[DFT-PBEsol] Rb2NaAgTiS4 (space group C222): transverse speed of sound in a polycrystal = 1.754 km/s, elastic Debye temperature = 193.0 K
[DFT (r2SCAN)] LaNiAl2 (space group Cmcm): volume = 20 Å³/atom
[hybrid DFT (HSE06)] MgIn2Se4 (space group I-42m): calculated band gap = 2.0 eV
[DFT (r2SCAN)] TiNi2Si (space group P63/mmc), on the lattice of ScNi2Si: density of states within about 0.2 eV of the Fermi level = 0.861 states/eV per atom
[hybrid DFT (HSE06)] SrLaSbS (space group R3m), lattice parameters set to SrLaAsS values: calculated band gap = 0.3 eV
[MACE-MPA-0 (machine-learned potential)] Al4N3P (space group P3m1): elastic constant C44 = 71.65 GPa, Poisson's ratio (Hill average) = 0.288, Vickers hardness (empirical estimate) = 11.08 GPa, longitudinal speed of sound in a polycrystal = 9.163 km/s, transverse speed of sound in a polycrystal = 5.003 km/s, elastic Debye temperature = 709.9 K
[DFT-PBEsol] Pd2NiIn4 (space group R-3m): density of states within about 0.2 eV of the Fermi level = 0.509 states/eV per atom
[hybrid DFT (HSE06)] Lu2S2Se (space group Immm): density = 6.289 g/cm³, mean distance to the nearest neighbour = 2.699 Å, lattice constant a = 3.941 Å, lattice constant b = 5.288 Å, lattice constant c = 12.49 Å, mean distance from the Lu site to its 6 nearest neighbours = 2.721 Å